DFT results

Al$_3$Ir$_2$Sc in P6/mmm, No. 191 / LDA / E$_f$ -0.75 eV atom⁻¹
TiNi2 in Fd-3m / TPSS (remark: doubtful: it includes the strain energy of another functional's geometry) / E$_f$ -0.35 eV atom⁻¹
BGa$_3$N$_3$P in P3m1, No. 156 / RPA@r2SCAN / E$_f$ -0.57 eV atom⁻¹
FePtSi$_2$ in P4/mmm, No. 123 / mBEEF / E$_f$ -0.28 eV atom⁻¹
BaNa$_2$O$_4$Pt in I$\bar{4}$m2, No. 119 / r2SCAN+D3(BJ)-ATM / E$_f$ -1.61 eV atom⁻¹
Cu$_2$Se$_2$SiTe$_2$Zn in Fmm2, No. 42 / PET-OMat-S+D3(BJ) (machine-learned potential) / E$_f$ -0.21 eV atom⁻¹
ZrRu6P4 in P-6m2 / GGA-PBEsol / E$_f$ -0.80 eV atom⁻¹
Rb2MgC2O6 in R-3m / GGA-PBEsol / E$_f$ -1.96 eV atom⁻¹
TiRhAs in F-43m / GGA-PBEsol / E$_f$ -0.91 eV atom⁻¹
Ca$_2$PtSe in P4/mmm, No. 123 / PET-MAD-S 1.6 (machine-learned potential) / E$_f$ -1.44 eV atom⁻¹
Cu$_4$W in I4/m, No. 87 / MACE-MPA-0 (machine-learned potential) (remark: doubtful: it relaxed to a cell whose proportions differ from the given one's by over 8%) / E$_f$ 0.35 eV atom⁻¹
N$_3$Sc$_2$Y in Pmmn, No. 59 / r²SCAN / E$_f$ -2.10 eV atom⁻¹